DFT results

| formula | symmetry | case | method | remark | result | measured |
|---|---|---|---|---|---|---|
| rhombohedral Eu2 O1 Te1 | R-3m, no. 166 | - | MACE-MPA-0 (machine-learned potential) | - | lowest zone-center optical phonon frequency (negative if imaginary) 73.17 1/cm | - |
| inverse perovskite LiSrH3 | Pm-3m, no. 221 | - | DFT (PBE) | - | Poisson's ratio (Voigt–Reuss–Hill average) 0.095; polycrystalline longitudinal elastic wave velocity vl 6.018 km s⁻¹; shear sound speed (polycrystalline) 4.026 km s⁻¹; Debye temperature ΘD from the average sound velocity 585.6 K | - |
| hexagonal Ba2 H3 N1 O6 | P-62m, no. 189 | uniaxial strain ∥ [0001]: +1% | PET-MAD-S 1.6 (machine-learned potential) | - | total energy per atom referenced to zero strain 0.338 meV atom⁻¹; applied uniaxial stress (σ > 0 for tension) 0.816 GPa | - |
| cubic SrNbO3 | - | (110) biaxial strain, ε = +0.75% | DFT (PBE) | - | mass per unit volume 5.618 g/cm^3; mean distance to the closest neighbouring atom 2.199 angstrom; smallest first-neighbour distance of strontium 2.853 angstrom; longest Sr bond length in the first coordination shell 2.893 angstrom; strain perpendicular to the (110) plane -0.661 % | - |
| tetragonal SrSnO3 | - | (100) biaxial strain, ε = +1.5% | rigid-ion Morse (force field) | - | total energy per atom referenced to zero strain 5.549 meV atom⁻¹; mean in-plane stress σ∥ (positive = tensile) 4.328 GPa | - |
| hexagonal CrSi2 | - | uniaxial strain ∥ [0001]: -1.2% | HSEsol | - | calculated minimum vertical band gap 1.559 eV | unstrained CrSi2 (P6222): smallest direct gap 0.67 eV (optical absorption) |
| orthorhombic Ba3 O9 Sn2 Zr1 | Cmmm, no. 65 | biaxially strained by -2.25% in the (001) plane, cell otherwise fixed | DFT (PBE) | doubtful | hole conductivity effective mass (directional harmonic mean) 1.082 m_e; total energy per atom referenced to zero strain 18.07 meV atom⁻¹ | - |
| tetragonal N3 Ta2 Zr1 | I4/mmm, no. 139 | - | DFT (PBE) | without LO-TO splitting | ω_max(Γ) 564 1/cm | - |
| Nb2CSi | R-3m | at 5 GPa | r2SCAN meta-GGA | - | V/N 13.8 A^3/atom | - |
| WMo3Te8 | Pm | +2% uniaxial strain along [010] | DFT (PBE) | - | DOS near EF (about ±0.4 eV) 0.349 states/eV per atom | - |
| In2GaP2As | P3m1 | - | GFN1-xTB (tight binding) | - | V/N 25.2 A^3/atom | - |
| Na2La2Zr3O10 | I4/mmm | - | SevenNet-l3i5+D3(BJ) (machine-learned potential) | - | lowest zone-center optical phonon frequency (negative if imaginary) -135.0 1/cm | - |
| rhombohedral ordered MgZr0.5Ti0.5S3 | R3, no. 146 | uniaxial ε_[11-20] = -3%, ε⊥ = 0 | PET-OMAD-S (machine-learned potential) | without LO-TO splitting | ω_max(Γ) 366 1/cm | - |
| cubic F6 In1 Na3 | Fm-3m, no. 225 | - | AM05 | doubtful | hole conductivity effective mass (directional harmonic mean) 2.741 m_e | - |
| rhombohedral Pt3 S1 Se5 | R3, no. 146 | biaxially strained by +3% in the (0001) plane, cell otherwise fixed | PBE+D3(BJ) | doubtful | DOS near EF (about ±0.2 eV) 0.212 states/eV per atom | - |
| cubic Ir3 V1 | Pm-3m, no. 221 | - | DFT (PBEsol) | - | bulk elastic modulus 355 GPa | - |